Simulation summary

Within r²SCAN+rVV10, a wurtzite Al0.67Sc0.33N(0001) capacitor with short-circuited Al(111) electrodes (8 cation planes thick, ordered alloy with zigzag chains of the rarer cation, fcc Al strained to fit the film, abrupt single-domain model, at the interface that the polarization points toward) (remark: not checked against measurements; an electrode reconstructed) is found to have an interface distance d from the film's terminal cations to the electrode's first atomic layer of 2.69 Å, a buckling of the interfacial electrode plane of 0.09 Å, an areal Bader charge density of the nearer half of the electrode of -2.96 e/nm², an average Bader charge of the film's outermost N atoms of -2.24 e and a maximum N–cation rumpling at the film's termination (positive for N outward) of -0.52 Å.
Within r²SCAN+rVV10, an orthorhombic (Pca2_1) Hf0.5Zr0.5O2(001) ferroelectric capacitor with Mo(110) electrodes at zero bias (8 cation planes thick, ordered alloy, bcc Mo strained to fit the film, abrupt single-domain model, polarization counted from cubic fluorite, with Ta in place of all the outermost cations and 1/2 O added for each outermost cation at its top interface, polarized toward the top interface, at the interface that the polarization points away from) (remark: not checked against measurements) is found to have an interface distance d from the film's terminal cations to the electrode's first atomic layer of 2.78 Å, a buckling of the interfacial electrode plane of 0.27 Å, an areal Bader charge density of the nearer half of the electrode of 3.02 e/nm², an average Bader charge of the film's outermost O atoms of -1.25 e and a maximum O–cation rumpling at the film's termination (positive for O outward) of 1.48 Å.
Within r²SCAN+rVV10, a polar o-phase (Pca21) Hf0.5Zr0.5O2 (001) layer between two grounded Cu (001) contacts (8 cation planes thick, ordered alloy, fcc Cu strained to fit the film, abrupt single-domain model, polarization counted from cubic fluorite, at the interface that the polarization points away from) (remark: not checked against measurements) is found to have an interface distance d from the film's terminal cations to the electrode's first atomic layer of 2.74 Å, a buckling of the interfacial electrode plane of 0.02 Å, an areal Bader charge density of the nearer half of the electrode of 2.32 e/nm², an average Bader charge of the film's outermost O atoms of -1.24 e and a maximum O–cation rumpling at the film's termination (positive for O outward) of 1.26 Å.
a wurtzite Al0.67Sc0.33N(0001) capacitor with short-circuited Pt(111) electrodes (8 cation planes thick, ordered alloy with zigzag chains of the rarer cation, at +2% biaxial strain, fcc Pt strained to fit the film, abrupt single-domain model, at the interface that the polarization points toward) was studied in r²SCAN+rVV10 (remark: not checked against measurements), where its interface distance d from the film's terminal cations to the electrode's first atomic layer equals 2.33 Å, its buckling of the interfacial electrode plane equals 0.30 Å, its areal Bader charge density of the nearer half of the electrode equals -4.91 e/nm², its average Bader charge of the film's outermost N atoms equals -2.15 e and its maximum N–cation rumpling at the film's termination (positive for N outward) equals -0.33 Å.
Within r²SCAN+rVV10, an orthorhombic (Pca2_1) Hf0.5Zr0.5O2(111) ferroelectric capacitor with Ru(0001) electrodes at zero bias (6 cation planes thick, ordered alloy, hcp Ru strained to fit the film, abrupt single-domain model, polarization counted from cubic fluorite, with La in place of all the outermost cations and 1/2 O removed for each outermost cation at its top interface, polarized toward the top interface, at the interface that the polarization points away from) (remark: not checked against measurements) is found to have an interface distance d from the film's terminal cations to the electrode's first atomic layer of 2.89 Å, a buckling of the interfacial electrode plane of 0.15 Å, an areal Bader charge density of the nearer half of the electrode of 1.36 e/nm², an average Bader charge of the film's outermost O atoms of -1.24 e and a maximum O–cation rumpling at the film's termination (positive for O outward) of 0.98 Å.
Within r²SCAN+rVV10, a short-circuited TiN(111)/Al0.67Sc0.33N(0001)/TiN(111) capacitor with a wurtzite film and Ti-terminated electrodes (8 cation planes thick, ordered alloy with zigzag chains of the rarer cation, rock-salt TiN strained to fit the film, abrupt single-domain model, with 1 N added for each outermost cation at its top interface, polarized away from the top interface, at the interface that the polarization points toward) (remark: not checked against measurements; the electrode is strained by up to 5.6%; an electrode reconstructed) is found to have an interface distance d from the film's terminal cations to the electrode's first atomic layer of 2.59 Å, a buckling of the interfacial electrode plane of 0.23 Å, an areal Bader charge density of the nearer half of the electrode of 0.29 e/nm², an average Bader charge of the film's outermost N atoms of -2.23 e and a maximum N–cation rumpling at the film's termination (positive for N outward) of -0.48 Å.
Within r²SCAN+rVV10, a shorted capacitor of tetragonal (P4mm) BaTiO3 (001) between SrO-ended SrVO3(001) electrodes (17 cation planes thick, ending in TiO2, cubic perovskite SrVO3 strained to fit the film, abrupt single-domain model, at the interface that the polarization points toward) (remark: not checked against measurements) is found to have an interface distance d from the film's terminal cations to the electrode's first atomic layer of 1.88 Å, a buckling of the interfacial electrode plane of 0.04 Å, an areal Bader charge density of the nearer half of the electrode of 0.99 e/nm², an average Bader charge of the film's outermost O atoms of -1.31 e and a maximum O–cation rumpling at the film's termination (positive for O outward) of -0.04 Å.
Within r²SCAN+rVV10, an MFM capacitor of tetragonal (P4mm) KNbO3 (001) with its TiC(001) top and bottom electrodes shorted (17 cation planes thick, ending in KO, rock-salt TiC strained to fit the film, abrupt single-domain model, at the interface that the polarization points away from) (remark: not checked against measurements; the electrode is strained by up to 8.1%) is found to have an interface distance d from the film's terminal cations to the electrode's first atomic layer of 2.62 Å, a buckling of the interfacial electrode plane of 1.08 Å, an areal Bader charge density of the nearer half of the electrode of 2.16 e/nm², an average Bader charge of the film's outermost O atoms of -1.26 e and a maximum O–cation rumpling at the film's termination (positive for O outward) of 0.18 Å.
an MFM capacitor at V = 0 (film: Pca21 Hf0.5Zr0.5O2 (001), both electrodes: TiN (111) with Ti termination) (8 cation planes thick, ordered alloy, at -2% biaxial strain, rock-salt TiN strained to fit the film, abrupt single-domain model, polarization counted from cubic fluorite, at the interface that the polarization points toward) was studied in r²SCAN+rVV10 (remark: not checked against measurements; the film reconstructed here), where its interface distance d from the film's terminal cations to the electrode's first atomic layer equals 2.61 Å, its buckling of the interfacial electrode plane equals 0.25 Å, its areal Bader charge density of the nearer half of the electrode equals 5.55 e/nm², its average Bader charge of the film's outermost O atoms equals -1.40 e and its maximum O–cation rumpling at the film's termination (positive for O outward) equals 1.46 Å.
a shorted capacitor of polar (Pca21) HfO2 (001) between Co-ended CoSi2(001) electrodes (8 cation planes thick, fluorite-type CoSi2 strained to fit the film, abrupt single-domain model, polarization counted from cubic fluorite, at the interface that the polarization points toward) was studied in r²SCAN+rVV10 (remark: not checked against measurements; the electrode is strained by up to 5.6%), where its interface distance d from the film's terminal cations to the electrode's first atomic layer equals 1.77 Å, its buckling of the interfacial electrode plane equals 0.00 Å, its areal Bader charge density of the nearer half of the electrode equals -2.12 e/nm², its average Bader charge of the film's outermost O atoms equals -1.27 e and its maximum O–cation rumpling at the film's termination (positive for O outward) equals 0.01 Å.
a shorted capacitor of polar (Pca21) HfO2 (001) between Si-ended MoSi2(001) electrodes (8 cation planes thick, tetragonal MoSi2 strained to fit the film, abrupt single-domain model, polarization counted from cubic fluorite, at the interface that the polarization points toward) was studied in r²SCAN+rVV10 (remark: not checked against measurements; the film reconstructed here), where its interface distance d from the film's terminal cations to the electrode's first atomic layer equals 2.31 Å, its buckling of the interfacial electrode plane equals 0.08 Å, its areal Bader charge density of the nearer half of the electrode equals -0.34 e/nm², its average Bader charge of the film's outermost O atoms equals -1.41 e and its maximum O–cation rumpling at the film's termination (positive for O outward) equals 0.63 Å.
Within r²SCAN+rVV10, the Ag(001)/P4mm-PbZr0.5Ti0.5O3(001)/Ag(001) junction in short circuit (17 cation planes thick, ending in PbO, ordered alloy, fcc Ag strained to fit the film, single domain, at the interface that the polarization points toward) (remark: not checked against measurements; an interface reacted) is found to have an interface distance d from the film's terminal cations to the electrode's first atomic layer of 2.42 Å, a buckling of the interfacial electrode plane of 0.00 Å, an areal Bader charge density of the nearer half of the electrode of -0.89 e/nm², an average Bader charge of the film's outermost O atoms of -1.20 e and a maximum O–cation rumpling at the film's termination (positive for O outward) of -0.34 Å.
Within r²SCAN+rVV10, a shorted capacitor of polar (Pca21) HfO2 (001) between N-ended WN(0001) electrodes (8 cation planes thick, NiAs-type WN strained to fit the film, abrupt single-domain model, polarization counted from cubic fluorite, at the interface that the polarization points toward) (remark: not checked against measurements; the electrode is strained by up to 6.7%; an electrode reconstructed; the film reconstructed here) is found to have an interface distance d from the film's terminal cations to the electrode's first atomic layer of 2.17 Å, a buckling of the interfacial electrode plane of 0.58 Å, an areal Bader charge density of the nearer half of the electrode of -3.49 e/nm², an average Bader charge of the film's outermost O atoms of -1.26 e and a maximum O–cation rumpling at the film's termination (positive for O outward) of -0.03 Å.
a shorted capacitor of tetragonal (P4mm) BaTiO3 (001) between Ru-ended RuAl(001) electrodes (17 cation planes thick, ending in TiO2, CsCl-type RuAl strained to fit the film, abrupt single-domain model, at the interface that the polarization points toward) was studied in r²SCAN+rVV10 (remark: not checked against measurements; the electrode is strained by up to 5.9%), where its interface distance d from the film's terminal cations to the electrode's first atomic layer equals 1.94 Å, its buckling of the interfacial electrode plane equals 0.00 Å, its areal Bader charge density of the nearer half of the electrode equals 0.64 e/nm², its average Bader charge of the film's outermost O atoms equals -1.19 e and its maximum O–cation rumpling at the film's termination (positive for O outward) equals -0.11 Å.
Within r²SCAN+rVV10, a shorted capacitor of wurtzite GaN (0001) between CoAl(110) electrodes (8 cation planes thick, CsCl-type CoAl strained to fit the film, abrupt single-domain model, at the interface that the polarization points away from) (remark: not checked against measurements) is found to have an interface distance d from the film's terminal cations to the electrode's first atomic layer of 2.58 Å, a buckling of the interfacial electrode plane of 0.31 Å, an areal Bader charge density of the nearer half of the electrode of 5.87 e/nm², an average Bader charge of the film's outermost N atoms of -1.68 e and a maximum N–cation rumpling at the film's termination (positive for N outward) of 0.77 Å.
Within r²SCAN+rVV10, a P4mm PbTiO3(001) slab between two RuO2-terminated SrRuO3(001) electrodes held at the same potential (17 cation planes thick, ending in PbO, cubic perovskite SrRuO3 strained to fit the film, abrupt single-domain model, with Ba in place of all the outermost cations at its top interface, polarized toward the top interface, at the interface that the polarization points toward) (remark: not checked against measurements) is found to have an interface distance d from the film's terminal cations to the electrode's first atomic layer of 1.93 Å, a buckling of the interfacial electrode plane of 0.02 Å, an areal Bader charge density of the nearer half of the electrode of -2.36 e/nm², an average Bader charge of the film's outermost O atoms of -1.22 e and a maximum O–cation rumpling at the film's termination (positive for O outward) of -0.21 Å.
a shorted capacitor of tetragonal (P4mm) KNbO3 (001) between Ni-ended NiAl(001) electrodes (17 cation planes thick, ending in NbO2, CsCl-type NiAl strained to fit the film, abrupt single-domain model, at the interface that the polarization points toward) was studied in r²SCAN+rVV10 (remark: not checked against measurements), where its interface distance d from the film's terminal cations to the electrode's first atomic layer equals 1.88 Å, its buckling of the interfacial electrode plane equals 0.00 Å, its areal Bader charge density of the nearer half of the electrode equals 0.73 e/nm², its average Bader charge of the film's outermost O atoms equals -1.19 e and its maximum O–cation rumpling at the film's termination (positive for O outward) equals -0.03 Å.
an MFM capacitor of P4mm-phase BaTiO3 (001) with its O-terminated RuO2(110) top and bottom electrodes shorted (11 cation planes thick, ending in BaO, rutile RuO2 strained to fit the film, single domain, at the interface that the polarization points toward) was studied in r²SCAN+rVV10 (remark: not checked against measurements; an interface reacted), where its interface distance d from the film's terminal cations to the electrode's first atomic layer equals 1.99 Å, its buckling of the interfacial electrode plane equals 0.18 Å, its areal Bader charge density of the nearer half of the electrode equals -1.76 e/nm², its average Bader charge of the film's outermost O atoms equals -1.18 e and its maximum O–cation rumpling at the film's termination (positive for O outward) equals 1.08 Å.
Within r²SCAN+rVV10, a polar o-phase (Pca21) ZrO2 (111) layer between two grounded W (111) contacts (6 cation planes thick, bcc W strained to fit the film, abrupt single-domain model, polarization counted from cubic fluorite, at the interface that the polarization points away from) (remark: not checked against measurements; the electrode is strained by up to 7.2%) is found to have an interface distance d from the film's terminal cations to the electrode's first atomic layer of 2.61 Å, a buckling of the interfacial electrode plane of 0.20 Å, an areal Bader charge density of the nearer half of the electrode of 2.42 e/nm², an average Bader charge of the film's outermost O atoms of -1.30 e and a maximum O–cation rumpling at the film's termination (positive for O outward) of 1.33 Å.
Within r²SCAN+rVV10, a ferroelectric orthorhombic (Pca2_1) Hf0.5Zr0.5O2 (001) film sandwiched between short-circuited VO2-terminated SrVO3(001) electrodes (8 cation planes thick, ordered alloy, cubic perovskite SrVO3 strained to fit the film, abrupt single-domain model, polarization counted from cubic fluorite, at the interface that the polarization points toward) (remark: not checked against measurements; the electrode is strained by up to 6.8%; an electrode reconstructed) is found to have an interface distance d from the film's terminal cations to the electrode's first atomic layer of 1.92 Å, a buckling of the interfacial electrode plane of 0.62 Å, an areal Bader charge density of the nearer half of the electrode of -2.99 e/nm², an average Bader charge of the film's outermost O atoms of -1.28 e and a maximum O–cation rumpling at the film's termination (positive for O outward) of 0.14 Å.
the Rh(001)/P4mm-BaTiO3(001)/Rh(001) junction in short circuit (16 cation planes thick, ending in TiO2 below and BaO above, fcc Rh strained to fit the film, abrupt single-domain model, polarized toward the top interface, reached by spontaneous reversal from the opposite polarity, at the interface that the polarization points away from) was studied in r²SCAN+rVV10 (remark: not checked against measurements), where its interface distance d from the film's terminal cations to the electrode's first atomic layer equals 2.12 Å, its buckling of the interfacial electrode plane equals 0.00 Å, its areal Bader charge density of the nearer half of the electrode equals 1.01 e/nm², its average Bader charge of the film's outermost O atoms equals -1.16 e and its maximum O–cation rumpling at the film's termination (positive for O outward) equals 0.08 Å.
a shorted capacitor of wurtzite AlN (0001) between Re(0001) electrodes (8 cation planes thick, hcp Re strained to fit the film, abrupt single-domain model, at the interface that the polarization points away from) was studied in r²SCAN+rVV10 (remark: not checked against measurements), where its interface distance d from the film's terminal cations to the electrode's first atomic layer equals 2.67 Å, its buckling of the interfacial electrode plane equals 0.36 Å, its areal Bader charge density of the nearer half of the electrode equals 3.50 e/nm², its average Bader charge of the film's outermost N atoms equals -2.12 e and its maximum N–cation rumpling at the film's termination (positive for N outward) equals 0.65 Å.
Within r²SCAN+rVV10, a short-circuited VN(111)/AlN(0001)/VN(111) capacitor with a wurtzite film and N-terminated electrodes (8 cation planes thick, rock-salt VN strained to fit the film, abrupt single-domain model, at the interface that the polarization points toward) (remark: not checked against measurements; the electrode is strained by up to 5.6%; an electrode reconstructed) is found to have an interface distance d from the film's terminal cations to the electrode's first atomic layer of 1.81 Å, a buckling of the interfacial electrode plane of 0.21 Å, an areal Bader charge density of the nearer half of the electrode of -7.84 e/nm², an average Bader charge of the film's outermost N atoms of -2.34 e and a maximum N–cation rumpling at the film's termination (positive for N outward) of -0.54 Å.
a short-circuited TiN(111)/Zn0.67Mg0.33O(0001)/TiN(111) capacitor with a wurtzite film and Ti-terminated electrodes (8 cation planes thick, ordered alloy with zigzag chains of the rarer cation, rock-salt TiN strained to fit the film, single domain, at the interface that the polarization points toward) was studied in r²SCAN+rVV10 (remark: not checked against measurements; the electrode is strained by up to 6.1%; an interface reacted; the film reconstructed here), where its interface distance d from the film's terminal cations to the electrode's first atomic layer equals 2.70 Å, its buckling of the interfacial electrode plane equals 0.04 Å, its areal Bader charge density of the nearer half of the electrode equals 10.08 e/nm², its average Bader charge of the film's outermost O atoms equals -1.41 e and its maximum O–cation rumpling at the film's termination (positive for O outward) equals 1.42 Å.
a polar o-phase (Pca21) HfO2 (111) layer between two grounded Pt (111) contacts (6 cation planes thick, fcc Pt strained to fit the film, abrupt single-domain model, polarization counted from cubic fluorite, at the interface that the polarization points toward) was studied in r²SCAN+rVV10 (remark: not checked against measurements; an electrode reconstructed), where its interface distance d from the film's terminal cations to the electrode's first atomic layer equals 2.78 Å, its buckling of the interfacial electrode plane equals 0.35 Å, its areal Bader charge density of the nearer half of the electrode equals -1.83 e/nm², its average Bader charge of the film's outermost O atoms equals -1.23 e and its maximum O–cation rumpling at the film's termination (positive for O outward) equals 0.84 Å.
an orthorhombic (Pca2_1) Hf0.5Zr0.5O2(001) ferroelectric capacitor with Ir(110) electrodes at zero bias (8 cation planes thick, ordered alloy, fcc Ir strained to fit the film, abrupt single-domain model, polarization counted from cubic fluorite, at the interface that the polarization points toward) was studied in r²SCAN+rVV10 (remark: not checked against measurements), where its interface distance d from the film's terminal cations to the electrode's first atomic layer equals 2.30 Å, its buckling of the interfacial electrode plane equals 0.18 Å, its areal Bader charge density of the nearer half of the electrode equals -1.78 e/nm², its average Bader charge of the film's outermost O atoms equals -1.21 e and its maximum O–cation rumpling at the film's termination (positive for O outward) equals 0.44 Å.
Within r²SCAN+rVV10, a polar o-phase (Pca21) HfO2 (111) layer between two grounded Rh (111) contacts (6 cation planes thick, fcc Rh strained to fit the film, abrupt single-domain model, polarization counted from cubic fluorite, at the interface that the polarization points toward) (remark: not checked against measurements) is found to have an interface distance d from the film's terminal cations to the electrode's first atomic layer of 2.73 Å, a buckling of the interfacial electrode plane of 0.19 Å, an areal Bader charge density of the nearer half of the electrode of -1.18 e/nm², an average Bader charge of the film's outermost O atoms of -1.25 e and a maximum O–cation rumpling at the film's termination (positive for O outward) of 0.77 Å.
Within r²SCAN+rVV10, an orthorhombic (Pca2_1) Hf0.5Zr0.5O2(001) ferroelectric capacitor with W(110) electrodes at zero bias (8 cation planes thick, ordered alloy, bcc W strained to fit the film, abrupt single-domain model, polarization counted from cubic fluorite, with 1 O added for each outermost cation at its top interface, polarized toward the top interface, at the interface that the polarization points away from) (remark: not checked against measurements) is found to have an interface distance d from the film's terminal cations to the electrode's first atomic layer of 2.78 Å, a buckling of the interfacial electrode plane of 0.22 Å, an areal Bader charge density of the nearer half of the electrode of 3.23 e/nm², an average Bader charge of the film's outermost O atoms of -1.26 e and a maximum O–cation rumpling at the film's termination (positive for O outward) of 1.47 Å.
Within r²SCAN+rVV10, a short-circuited Ru(0001)/wurtzite AlN(0001)/Ru(0001) capacitor (10 cation planes thick, hcp Ru strained to fit the film, abrupt single-domain model, at the interface that the polarization points toward) (remark: not checked against measurements) is found to have an interface distance d from the film's terminal cations to the electrode's first atomic layer of 2.50 Å, a buckling of the interfacial electrode plane of 0.03 Å, an areal Bader charge density of the nearer half of the electrode of -5.52 e/nm², an average Bader charge of the film's outermost N atoms of -2.38 e and a maximum N–cation rumpling at the film's termination (positive for N outward) of -0.63 Å.
a shorted capacitor of wurtzite Ga0.67Sc0.33N (0001) between Ti(0001) electrodes (8 cation planes thick, ordered alloy with zigzag chains of the rarer cation, hcp Ti strained to fit the film, single domain, at the interface that the polarization points toward) was studied in r²SCAN+rVV10 (remark: not checked against measurements; an electrode reconstructed; an interface reacted; the film reconstructed here), where its interface distance d from the film's terminal cations to the electrode's first atomic layer equals 0.93 Å, its buckling of the interfacial electrode plane equals 2.70 Å, its areal Bader charge density of the nearer half of the electrode equals 19.20 e/nm², its average Bader charge of the film's outermost N atoms equals -1.78 e and its maximum N–cation rumpling at the film's termination (positive for N outward) equals 0.59 Å.
Within r²SCAN+rVV10, a short-circuited IrAl(001)/Al0.67Sc0.33N(0001)/IrAl(001) capacitor with a wurtzite film and Al-terminated electrodes (8 cation planes thick, ordered alloy with zigzag chains of the rarer cation, CsCl-type IrAl strained to fit the film, abrupt single-domain model, at the interface that the polarization points away from) (remark: not checked against measurements; the electrode is strained by up to 5.7%) is found to have an interface distance d from the film's terminal cations to the electrode's first atomic layer of 2.47 Å, a buckling of the interfacial electrode plane of 0.38 Å, an areal Bader charge density of the nearer half of the electrode of 6.87 e/nm², an average Bader charge of the film's outermost N atoms of -2.29 e and a maximum N–cation rumpling at the film's termination (positive for N outward) of 0.66 Å.
Within r²SCAN+rVV10, a wurtzite-type AlN(0001) layer contacted on both sides by grounded CoAl(110) electrodes (8 cation planes thick, CsCl-type CoAl strained to fit the film, abrupt single-domain model, at the interface that the polarization points toward) (remark: not checked against measurements) is found to have an interface distance d from the film's terminal cations to the electrode's first atomic layer of 2.44 Å, a buckling of the interfacial electrode plane of 0.15 Å, an areal Bader charge density of the nearer half of the electrode of -5.44 e/nm², an average Bader charge of the film's outermost N atoms of -2.40 e and a maximum N–cation rumpling at the film's termination (positive for N outward) of -0.60 Å.